Calculated properties

Task: estimate the r²SCAN result for the scandium iridium palladium boride ScIrPdB2 (I-4m2, tetragonal).
Answer: bulk modulus B0 229 GPa

Q: What does PBEsol+DMFT give for YCuO3 (R-3c) (+0.8% biaxial strain in the (0001) plane)?
A: The largest long-lived d-shell local moment in the paramagnetic state is 0.120 μB, the highest instantaneous on-site magnetic moment of the d electrons is 0.948 μB and the quasiparticle mass renormalisation is 1.339.

Task: estimate the r²SCAN result for Sc6AsN5 (P31m, trigonal) (biaxial ε∥ = -0.5%, (0001) plane).
Answer: strain energy Es 0.325 meV/atom and half-trace of the in-plane stress tensor (compression negative) -0.669 GPa

Task: estimate the r2SCAN+D3(BJ) result for the zirconium tungsten selenide ZrW2Se8 (P-3m1, trigonal).
Answer: enthalpy of formation -0.35 eV per atom

Task: estimate the PBEsol result for CaMgIn2Al (I-4m2).
Answer: enthalpy of formation -0.25 eV per atom

Task: estimate the HSE06 result for the Y-Pt-Ga compound Y4Pt3Ga (Pmm2, orthorhombic) (biaxial ε∥ = -2%, (001) plane).
Answer: volume per atom 22.1 Å3/atom

Task: estimate the r²SCAN result for the lanthanum aluminum oxide La4Al2O (I4/mmm, tetragonal) (keeping the La4Ga2O lattice).
Answer: near-Fermi-level density of states (DOS, window half-width ≈ 0.2 eV) 0.716 states/eV per atom

Task: estimate the r²SCAN result for MnCu4ZnAlGa (P4/mmm, tetragonal).
Answer: near-Fermi-level density of states (DOS, window half-width ≈ 0.2 eV) 0.305 states/eV per atom, spin polarization near the Fermi level -15.98 % and largest atomic spin magnetic moment 3.691 μB

Q: What does HSE06 give for the platinum telluride PtTe (P6_3/mmc, hexagonal)?
A: The near-Fermi-level density of states (DOS, window half-width ≈ 0.2 eV) is 0.414 states/eV per atom and the average vF is 8.155 10⁵ m/s.

Task: estimate the PBEsol result for the manganese copper iridium silicide Mn3Cu2IrSi6 (C2/m, monoclinic).
Answer: lowest ω_opt(Γ) (< 0 if imaginary) 88.82 cm-1

Task: estimate the r2SCAN+rVV10 result for Rh7Ag (Fm-3m) (-2.4% biaxial strain in the (001) plane).
Answer: near-Fermi-level density of states (DOS, window half-width ≈ 0.2 eV) 1.391 states/eV per atom, strain energy Es 19.59 meV/atom and half-trace of the in-plane stress tensor (compression negative) -9.652 GPa

Q: What does r²SCAN give for YAlGeO5 (Pbam) (+1.12% shear strain between [100] and [001])?
A: The strain energy Es is 0.475 meV/atom and the stress in shear is 1.271 GPa.

Q: What does PBEsol give for Ni5Co2SiGe3 (P3m1, trigonal)?
A: The length of lattice vector a is 3.904 Å, the unit-cell edge length c is 9.826 Å, the mass density is 8.416 g/cm³ and the average nearest-neighbor distance is 2.318 Å.

Task: estimate the rSCAN result for the cobalt iron arsenide CoFeAs (F-43m, cubic).
Answer: net magnetization 1.05 Bohr magnetons per atom

Q: What does SOGGA give for the calcium nickel germanide CaNiGe2 (Cmcm, orthorhombic)?
A: The near-Fermi-level density of states (DOS, window half-width ≈ 0.2 eV) is 0.432 states/eV per atom.

Task: estimate the HSE06 result for Ba2Sr2Se3Te (I4/mmm) (at 4 GPa).
Answer: ΔV/V -8.388 %

Q: What does WC give for the Ba-Mg-Ag-Al compound BaMgAg2Al (I-4m2, tetragonal)?
A: The near-Fermi-level density of states (DOS, window half-width ≈ 0.2 eV) is 0.564 states/eV per atom.

Q: What does r2SCAN+D3(BJ) give for C3F5AuClN (P21/m)?
A: The CBM effective mass is 1.53 m0.

Q: What does HSE06 give for Cr2S2ClI (Pmm2, orthorhombic)?
A: The net magnetization is 1.00 Bohr magnetons per atom.

Q: What does WC give for the Sc-Nb-Fe compound ScNb4Fe5 (P4/mmm, tetragonal)?
A: The net magnetization is 0.29 Bohr magnetons per atom.

Task: estimate the r2SCAN+D3(BJ) result for C4H6S2 (Fdd2, orthorhombic) (remark: doubtful).
Answer: length of lattice vector a 6.829 Å

Q: What does HSE06 give for the strontium yttrium oxide Sr2Y2O5 (P4/mmm, tetragonal)?
A: The theoretical energy gap is 3.52 eV.

Task: estimate the r²SCAN result for Pb4SSeTe2 (P4/mmm, tetragonal).
Answer: enthalpy of formation -0.53 eV per atom

Q: What does rev-vdW-DF2 give for PCl2 (P-1, triclinic)?
A: The theoretical minimum vertical band gap is 2.335 eV.

Q: What does r²SCAN give for NbMo2S3Se3 (P3m1, trigonal) (remark: doubtful: it includes the strain energy of another functional's geometry)?
A: The enthalpy of formation is -0.91 eV per atom.

Q: What does PBEsol+DMFT give for the Ta-V-Ir compound TaVIr2 (I4/mmm, tetragonal)?
A: The largest long-lived d-shell local moment in the paramagnetic state is 0.571 μB, the highest instantaneous on-site magnetic moment of the d electrons is 1.946 μB and the quasiparticle mass renormalisation is 1.328.

Q: What does r²SCAN give for the Ba-Mg-Cd compound Ba4Mg3Cd (P4/mmm, tetragonal)?
A: The near-Fermi-level density of states (DOS, window half-width ≈ 0.2 eV) is 0.791 states/eV per atom, the Hill shear modulus is 10.42 GPa, the polycrystalline Young's modulus (Hill) is 26.16 GPa, the single-crystal elastic constant C11 is 24.48 GPa, the single-crystal elastic constant C12 is 14.11 GPa and the single-crystal elastic constant C13 is 14.88 GPa.

Task: estimate the r²SCAN result for the cesium rhenium fluoride CsReF6 (R-3m, rhombohedral).
Answer: largest atomic spin magnetic moment 1.681 μB

Q: What does vdW-DF-cx give for the lead yttrium niobium oxide Pb2YNbO6 (C2/m, monoclinic) (remark: doubtful: it includes the strain energy of another functional's geometry)?
A: The enthalpy of formation is -2.53 eV per atom.

Q: What does rev-vdW-DF2 give for CsKPH5 (Cm) (remark: doubtful)?
A: The CBM effective mass is 0.86 m0.

Measurements on unstrained SnSe (Pnma) find a density of 6.179 g/cm³ (273 K).
Q: What does r2SCAN+rVV10 give for beta-SnSe (Cmcm, orthorhombic) (biaxial ε∥ = +1.5%, (001) plane)?
A: The length of lattice vector a is 4.311 Å, the unit-cell edge length c is 4.189 Å, the mass density is 6.074 g/cm³, the average nearest-neighbor distance is 2.706 Å, the shortest Se–neighbor distance in the first coordination shell is 2.706 Å and the maximum first-shell bond length around selenium is 3.014 Å.

Task: estimate the HSE06 result for AgCrP2S6 (P2/c) (remark: not the ground state).
Answer: largest atomic spin magnetic moment 2.893 μB